{"formula": "AlAs (F-43m) with Mg on 1.56% of the Al sites (3.4×10²⁰ cm⁻³)", "case": "periodic array of neutral dopants, at the undoped r2SCAN lattice, no spin-orbit coupling", "xc": "r2SCAN meta-GGA", "remark": "the same calculation in HSE06 missed its lab check", "computed energy gap change of the dopant-free host with an equal number of holes in a homogeneous neutralizing background [eV]": 0.012, "optical effective mass of the undoped host with the same number of holes in a jellium background [m₀]": 0.540, "unscreened plasma energy of the undoped host at the same hole concentration with a jellium background [eV]": 0.934}